Calculated properties

r2SCAN+rVV10 predicts that atomic S on OH-terminated amorphous SiO2 (4.1 OH nm⁻²) (coverage of 0.69 × 10¹⁴ cm⁻²) (remark: one small patch, and a learned potential made the glass; the surface is metastable, as it has a lower form; a bond of the surface opens) has a net Bader charge on the adsorbate of -0.18 e, a vacuum level shift on adsorption of -0.01 eV and a magnitude of the adsorbate's Hirshfeld spin moment of 0.00 μB. LAK on r2SCAN geometries predicts that an In atom (bonded to 5 O; to 6 O without the defect; 3.72 Å from the defect) at an O vacancy (charge +2; the missing O was bonded to 3 In and 1 Zn; nearest metals Zn at 1.7 Å, In at 2.2 Å, In at 2.3 Å, Ga at 3.1 Å and Ga at 3.3 Å) in InGaZnO4 with an amorphous structure (remark: such values missed their lab check, which had only other elements; a learned potential made the glass; includes a lasting rearrangement of the glass) has a quadrupole coupling C_Q of ¹¹⁵In of -310 MHz.